formula  space group  functional  volume [Å³/atom]
AlB4N5  #119  r²SCAN  6.7